Computed values

orthorhombic Tl2O2ClBr in Pmm2, #25 | r²SCAN+D3(BJ) | mean electron mass: 0.24 electron masses
tetragonal Co4Ni3Ga in I4/mmm, #139 | DFT-LDA | density of states within about 0.2 eV of the Fermi level: 1.190 states/eV per atom | spin polarisation near the Fermi level: -65.03 % | largest spin moment on one atom: 1.407 μB
CdBrI in P63mc, at 4 GPa | PET-OMat-S+D3(BJ) (machine-learned potential) | volume: 28.3 Å³ per atom
monoclinic TaNiPt in C2/m, #12, biaxially strained by +1% in the (001) plane | r2SCAN meta-GGA | volume: 14.9 Å³ per atom
orthorhombic CoCu5Pd3 in Imm2, #44, pressurized to 20 GPa | DFT (PBEsol) | longest distance from Pd to its first shell of neighbours: 2.612 Å | change in volume: -8.477 %
cubic Cr2FeGa in F-43m, #216 | BLYP (remark: doubtful) | density of states within about 0.2 eV of the Fermi level: 0.875 states/eV per atom | mean Fermi velocity: 1.760 10⁵ m/s | spin polarisation near the Fermi level: -89.24 % | largest spin moment on one atom: 1.343 μB
orthorhombic Ag2MgSnS4 in Ama2, #40 | SevenNet-l3i5 (machine-learned potential) | bulk modulus: 49 GPa
tetragonal InBi in P4/mmm, #123 | BLYP (remark: doubtful) | mean Fermi velocity: 8.136 10⁵ m/s
orthorhombic S in C222_1, #20 | r²SCAN+D3(BJ) (remark: doubtful: it relaxed to a cell whose proportions differ from the given one's by over 8%) | theoretical smallest direct gap: 2.034 eV
Ti8Fe6IrPt in I4/mmm, -1% biaxial strain in the (110) plane | HSE06 hybrid DFT | theoretical band gap: 0.00 eV
rhombohedral NbMoS4 in R3m, #160, +1.5% shear deformation between [11-20] and [1-100] | HSE06+D3(BJ) | density of states within about 0.2 eV of the Fermi level: 0.328 states/eV per atom | energy relative to the unstrained cell: 0.895 meV/atom | shear stress: 1.203 GPa
BaAlCuS3 in Cmcm | r2SCAN meta-GGA | volume: 20.1 Å³ per atom
NaO in P63/mmc | DFT (PBEsol) | lowest optical phonon at the zone centre (negative if imaginary): 96.58 cm⁻¹ | mean electronic relative permittivity: 2.715 | long-wavelength refractive index (mean over directions): 1.648
triclinic SnSc2Se2Te2 in P1, #1 | r2SCAN meta-GGA (remark: doubtful: the gap is so narrow that the bands may be inverted) | mean electron mass: 0.79 electron masses
triclinic C4H20B4Br2N2O6 in P-1, #2, pressurized to 3 GPa | r²SCAN+D3(BJ) | volume: 8.2 Å³ per atom
monoclinic HgZnTe2 in Pm, #6 | HSE06 hybrid DFT | theoretical band gap: 0.92 eV
rhombohedral CrB3 in R-3m, #166, using the WB3 cell parameters | DFT (PBEsol) (remark: doubtful: the average over energy may be far from the value at the Fermi level itself, and can even change the other way) | density of states within about 0.2 eV of the Fermi level: 0.415 states/eV per atom
γ-TiAl in P4/mmm, +1% uniaxial strain along [001] | SCAN+rVV10 | volume: 16.0 Å³ per atom
trigonal CdSiS in P3m1, #156 | rev-vdW-DF2 | elastic constant C11: 82.42 GPa | elastic constant C12: 13.89 GPa | elastic constant C13: 5.93 GPa | elastic constant C33: 32.24 GPa | elastic constant C44: -6.78 GPa
monoclinic GaAlAs2 in Cm, #8 | DFT-LDA | hole mass (harmonic mean over directions): 0.163 m_e
tetragonal Mn5P3 in I4/mcm, #140 | r2SCAN meta-GGA | net moment: 1.78 μB per atom
tetragonal FeRh4AuGa2 in P4/mmm, #123, biaxially strained by -3% in the (001) plane | DFT-LDA | density of states within about 0.2 eV of the Fermi level: 0.768 states/eV per atom | spin polarisation near the Fermi level: 15.70 % | largest spin moment on one atom: 2.814 μB | magnetocrystalline anisotropy (positive for an easy axis): 0.138 meV/atom | magnetocrystalline anisotropy per volume (positive for an easy axis): 1.672 MJ/m³ | orbital moment of the most magnetic element: 0.078 μB
rhombohedral Sn3S2SeTe3 in R3, #146 | r²SCAN+D3(BJ) | volume: 28.2 Å³ per atom
tetragonal Co2PdFe9 in P4/mmm, #123 | EAM (force field) (remark: without LO-TO splitting) | top optical phonon: 314 cm⁻¹
orthorhombic MnFeCoNi in Pmmm, #47, pressurized to 3 GPa | DFT (PBEsol) | density of states within about 0.4 eV of the Fermi level: 1.335 states/eV per atom | largest spin moment on one atom: 2.252 μB
tetragonal CaScSb2 in I4/mmm, #139, biaxially strained by +3.6% in the (001) plane | rMS-RPBEl | density of states within about 0.2 eV of the Fermi level: 0.670 states/eV per atom
cubic NbMo4Co in F-43m, #216, using the NbFe4Co cell parameters | DFT (PBEsol) | density of states within about 0.2 eV of the Fermi level: 0.960 states/eV per atom | shear modulus (Hill average): 133.6 GPa | Young's modulus (Hill average): 374.6 GPa | elastic constant C11: 748.5 GPa | elastic constant C12: 581.5 GPa | elastic constant C44: 183.0 GPa
SrMnZnP in P4/nmm | HSE06 hybrid DFT (remark: doubtful) | volume: 23.9 Å³ per atom
C18H14O2Se2 in P-1, +3% biaxial strain in the (001) plane, other dimensions held | r²SCAN+D4 | energy relative to the unstrained cell: 1.669 meV/atom | mean in-plane stress, positive in tension: 0.710 GPa
Pt7Pd in Fm-3m, at 3 GPa | GFN1-xTB (tight binding) | volume: 16.9 Å³ per atom
CaY2Au2AgIn3 in Imm2 | r2SCAN meta-GGA | density of states within about 0.4 eV of the Fermi level: 0.412 states/eV per atom | energy relative to the Amm2 order: -3.067 meV/atom
orthorhombic HgZn4S3Se2 in Imm2, #44, biaxially strained by +1.2% in the (100) plane | HSE06 hybrid DFT | theoretical band gap: 1.90 eV